First-principles data

We ran PET-MAD-S 1.6 (machine-learned potential) on Ag₅Sc (space group No. 12) and found that its shear modulus (Hill average) is 29.46 GPa, its Young's modulus (Hill average) is 79.31 GPa, its Poisson's ratio (Hill average) is 0.346, its longitudinal speed of sound in a polycrystal is 3.722 km/s, its transverse speed of sound in a polycrystal is 1.806 km/s and its elastic Debye temperature is 231.0 K. When Al₂Rh₃Ni₂Nb (space group No. 156) is calculated with PET-OMat-S (machine-learned potential), the shear modulus (Hill average) is 52.42 GPa, the Young's modulus (Hill average) is 143.4 GPa, the elastic constant C11 is 272.7 GPa, the elastic constant C12 is 174.2 GPa, the elastic constant C13 is 113.0 GPa and the elastic constant C33 is 292.1 GPa. When Pt₂NiCo₂ (space group No. 160) is calculated with EAM (force field) (remark: doubtful: the cell is unstable against strain in DFT), the shear modulus (Hill average) is 53.33 GPa, the Young's modulus (Hill average) is 149.1 GPa, the elastic constant C11 is 361.2 GPa, the elastic constant C12 is 201.0 GPa, the elastic constant C13 is 170.4 GPa and the elastic constant C33 is 391.4 GPa. When Pb₁₄SnSi (space group No. 160) is calculated with PET-MAD-S 1.6 (machine-learned potential), the shear modulus (Hill average) is 11.82 GPa, the Young's modulus (Hill average) is 31.66 GPa, the elastic constant C11 is 50.99 GPa, the elastic constant C12 is 25.02 GPa, the elastic constant C13 is 22.06 GPa and the elastic constant C33 is 54.61 GPa. We ran BLYP+D3(BJ) on Cs2NaP (space group P63/mmc) and found that its shear modulus (Hill average) is 8.74 GPa, its Young's modulus (Hill average) is 22.08 GPa, its elastic constant C11 is 31.04 GPa, its elastic constant C12 is 11.63 GPa and its elastic constant C13 is 12.17 GPa. We ran SevenNet-0 (machine-learned potential) on Ac₂SH₄ (space group No. 166) and found that its shear modulus (Hill average) is 17.94 GPa, its Young's modulus (Hill average) is 49.72 GPa, its elastic constant C11 is 119.6 GPa, its elastic constant C12 is 65.79 GPa, its elastic constant C13 is 41.19 GPa and its elastic constant C33 is 120.7 GPa. We ran SevenNet-0 (machine-learned potential) on IrFe₄Ti₅ (space group No. 123) and found that its shear modulus (Hill average) is 22.80 GPa, its Young's modulus (Hill average) is 65.67 GPa, its elastic constant C11 is 252.4 GPa, its elastic constant C12 is 138.7 GPa, its elastic constant C13 is 152.9 GPa and its elastic constant C33 is 252.7 GPa. We ran PET-MAD-S 1.6+D3(BJ) (machine-learned potential) on Al₄Ga₄Se₇S (space group No. 156) and found that its shear modulus (Hill average) is 20.59 GPa, its Young's modulus (Hill average) is 51.68 GPa, its elastic constant C11 is 101.4 GPa, its elastic constant C12 is 27.23 GPa, its elastic constant C13 is 10.82 GPa and its elastic constant C33 is 45.56 GPa.